Relaxed structures from a DFT study of these cases:
- bulk polar (Pca21) Hf0.5Zr0.5O2; ordered alloy, stress-free
- bulk bcc W; stress-free
- a shorted capacitor of polar (Pca21) Hf0.5Zr0.5O2 (001) between W(110) electrodes; 8 cation planes thick, ordered alloy, bcc W strained to fit the film, abrupt single-domain model

They can include metastable forms, forms that only their symmetry keeps from distorting, and reference structures, such as a clean host or a free molecule. Many lattices were held, and may come from another functional. Learned potentials proposed many of the starting structures, and made any amorphous part.

A periodic stack of film and electrode (1 H, 24 Hf, 96 O, 55 W and 24 Zr atoms), relaxed in r2SCAN+rVV10 with its third lattice vector free:
200
Lattice="5.2453 0 0 0.0046 15.1053 0 -0.3739 3.5993 31.7619" pbc="T T T"
Hf 5.106 10.026 0.055
O 3.381 0.941 0.645
O 0.761 6.614 0.586
O 3.391 11.001 0.628
O 0.76 1.551 0.748
O 3.445 5.981 0.762
O 0.823 11.616 0.8
O 1.406 8.983 1.093
O 4.016 13.608 1.126
O 1.378 14.095 1.144
O 4.003 3.531 1.167
O 1.359 4.038 1.166
O 4.038 8.618 1.183
Hf 0.159 7.607 2.436
Zr 2.777 15.063 2.44
Hf 0.162 2.614 2.467
Zr 2.786 4.929 2.496
Zr 2.758 10.021 2.452
Hf 0.164 12.711 2.468
O 1.919 6.661 3.13
O 4.546 0.929 3.179
O 1.925 1.648 3.177
O 4.555 5.956 3.206
O 4.53 11.005 3.156
O 1.909 11.703 3.199
O 3.861 3.583 3.729
O 1.211 3.987 3.726
O 3.827 8.638 3.695
O 1.179 9.008 3.666
O 3.843 13.676 3.694
O 1.208 14.07 3.705
Zr 2.447 2.606 5.017
Hf 5.075 4.95 5.01
Zr 2.45 7.642 4.981
Hf 5.064 9.99 4.969
Zr 2.452 12.686 5.001
Hf 5.069 15.027 4.987
O 3.307 0.889 5.673
O 0.673 1.622 5.696
O 3.304 5.927 5.663
O 0.685 6.656 5.692
O 3.317 10.964 5.667
O 0.676 11.688 5.687
O 4.025 8.616 6.238
O 1.38 9.026 6.227
O 4.026 13.652 6.242
O 1.377 14.059 6.241
O 4.018 3.584 6.257
O 1.375 3.989 6.257
Hf 0.16 2.624 7.523
Zr 2.783 4.977 7.53
Hf 0.17 7.666 7.514
Zr 2.792 9.997 7.518
Hf 0.164 12.684 7.512
Zr 2.785 15.032 7.523
O 1.93 1.658 8.179
O 4.566 5.954 8.197
O 1.931 6.701 8.19
O 4.557 10.982 8.215
O 1.936 11.724 8.171
O 4.56 16.019 8.208
O 3.858 3.595 8.775
O 1.213 4 8.779
O 3.864 8.619 8.783
O 1.218 9.039 8.786
O 3.859 13.653 8.771
O 1.216 14.06 8.769
Zr 2.446 2.621 10.04
Hf 5.07 4.967 10.039
Zr 2.451 12.664 10.044
Hf 5.071 15.01 10.03
Zr 2.437 7.666 10.066
Hf 5.058 9.976 10.058
O 0.661 1.629 10.707
O 3.286 5.915 10.674
O 0.664 6.68 10.73
O 3.29 10.934 10.705
O 0.656 11.706 10.698
O 3.298 15.986 10.688
O 4.007 3.585 11.292
O 1.366 3.992 11.298
O 4.004 8.6 11.333
O 1.356 9.04 11.343
O 4.016 13.643 11.296
O 1.368 14.054 11.293
Hf 0.145 2.609 12.528
Zr 2.781 5.001 12.548
Hf 0.164 12.659 12.548
Zr 2.786 15.031 12.536
Hf 0.177 7.665 12.601
Zr 2.808 9.985 12.613
O 1.918 1.667 13.184
O 4.595 5.901 13.178
O 1.968 6.741 13.185
O 4.606 10.922 13.201
O 1.968 11.761 13.151
O 4.563 15.992 13.206
O 3.847 3.568 13.821
O 1.199 4.006 13.814
O 3.854 13.633 13.819
O 1.222 14.074 13.829
O 3.901 8.579 13.886
O 1.256 9.049 13.917
Zr 2.356 2.7 15.034
Hf 5.055 14.966 15.043
Hf 5.009 4.935 15.065
Hf 5.058 9.959 15.146
Zr 2.422 12.653 15.077
Zr 2.428 7.66 15.151
O 3.24 5.847 15.585
O 0.61 6.699 15.625
O 3.246 10.905 15.564
O 0.636 11.74 15.605
H 2.341 15.343 15.564
O 3.146 15.898 15.575
O 0.593 16.701 15.691
O 1.256 3.895 16.349
O 3.877 3.542 16.401
O 3.921 8.67 16.436
O 4.004 13.627 16.375
O 1.328 14.138 16.369
O 1.287 8.97 16.561
Hf 0.073 2.597 17.605
Zr 2.67 4.911 17.604
Hf 0.006 7.52 17.574
Zr 2.752 10.149 17.586
Hf 0.19 12.694 17.577
Zr 2.848 14.716 17.816
O 4.742 10.828 17.909
O 2.153 12.112 17.865
O 0.763 5.694 18.001
O 3.343 6.783 18.02
O 4.108 16.219 18.08
O 1.475 16.319 18.462
W 0.718 5.344 20.002
W 4.9 10.803 19.995
W 2.12 12.274 20.005
W 1.325 2.631 20.138
W 3.198 6.808 20.052
W 3.652 3.985 20.167
W 4.449 13.602 20.184
W 1.524 14.983 20.195
W 4.068 16.366 20.154
W 0.255 8.147 20.313
W 2.578 9.49 20.297
W -0.224 3.325 22.319
W 2.149 4.698 22.301
W 4.532 6.049 22.33
W 3.558 11.566 22.327
W 0.695 12.9 22.315
W 3.064 14.292 22.336
W 0.22 15.685 22.346
W 2.612 17.039 22.348
W 1.663 7.39 22.354
W 4.038 8.818 22.368
W 1.175 10.229 22.357
W 3.566 3.995 24.53
W 0.704 5.359 24.529
W 3.097 6.743 24.524
W 0.231 8.132 24.534
W -0.263 10.875 24.549
W 2.141 12.249 24.539
W 4.525 13.618 24.54
W 1.189 17.738 24.537
W 2.594 9.502 24.551
W 1.653 14.984 24.552
W 4.04 16.363 24.56
W 2.118 4.673 26.729
W 4.529 6.058 26.709
W 1.651 7.424 26.722
W 0.694 12.906 26.748
W -0.269 3.319 26.787
W 4.023 8.817 26.763
W 1.173 10.197 26.769
W 3.557 11.53 26.782
W 3.081 14.286 26.753
W 0.234 15.707 26.779
W 2.607 17.052 26.772
W 3.04 6.648 28.81
W 0.277 8.162 28.816
W 1.752 14.943 28.818
W 3.523 4.085 28.873
W 4.586 13.639 28.88
W 0.616 5.369 28.993
W 2.616 9.411 29.003
W 4.9 10.73 29.016
W 2.094 12.111 28.981
W 4.039 16.266 29.038
W 1.163 17.841 28.983
O 0.996 13.576 30.24
O 3.839 12.313 30.34
O 2.988 17.8 30.349
O 0.297 6.946 30.507
O 2.907 7.837 30.523
O 0.207 16.973 30.593
Zr 2.027 6.21 31.69
Hf 4.659 8.512 31.679
Zr 2.156 11.14 31.748
Zr 2.056 16.265 31.675
Hf 4.695 18.648 31.716
